First-principles data

Calculations on an O atom (neighbours Ga at 1.85 Å (which has 4 O), Ga at 1.92 Å (5 O), Ga at 1.98 Å (5 O)) in amorphous ternary oxide containing indium and gallium in a mole ratio of 1 to 5 (melt-quench model no. 1, without defects, 1 eV smearing, energy calibration from the experimental ZnO peak position) with LAK with a full core hole on r2SCAN geometries (remark: such values missed their lab check; a learned potential made the glass) yield an O K-edge absorption onset at a cross section of 0.25 Mb of 532.36 eV, a normalized first moment of the O K-edge XAS spectrum over 528–548 eV of 538.96 eV, an O K-edge XAS peak position (1st of 3 peaks) of 534.2 eV, a position of the 2nd of 3 oxygen K-edge absorption peaks of 538.6 eV and an O K-edge absorption peak energy (3rd of 3 peaks) of 542.7 eV.

With LAK with a full core hole on r2SCAN geometries, we obtain for an O atom (neighbours Zn at 2.01 Å (which has 5 O), In at 2.10 Å (6 O), In at 2.10 Å (5 O), In at 2.27 Å (6 O)) in amorphous oxide with a metal composition of In:Ga:Zn = 5:1:3 (melt-quench model no. 6, without defects, 1 eV smearing, energy calibration from the experimental ZnO peak position) (remark: such values missed their lab check; a learned potential made the glass) an O K-edge absorption onset at a cross section of 0.25 Mb of 531.36 eV, a normalized first moment of the O K-edge XAS spectrum over 528–548 eV of 538.77 eV, an O K-edge XAS peak position (1st of 4 peaks) of 532.7 eV, a position of the 2nd of 4 oxygen K-edge absorption peaks of 537.3 eV, an O K-edge absorption peak energy (3rd of 4 peaks) of 540.4 eV and an energy of the 4th of 4 peaks in the oxygen K-edge X-ray absorption spectrum of 543.6 eV.